Within r2SCAN, intermetallic Mn<sub>5</sub>OsIrGa in #25 is found to have a magnetisation μ_0M computed with the r²SCAN functional of 0.39 T, an anisotropy field μ0H_A (self-consistent r2SCAN) of 76.0 T, a theoretical limit of the maximum energy product (self-consistent r2SCAN) of 31 kJ/m³ and a dimensionless magnetic hardness calculated self-consistently with r²SCAN of 9.83. TaFe4 in I4/mmm was studied in r2SCAN, where its magnetisation μ_0M computed with the r²SCAN functional equals 0.00 T.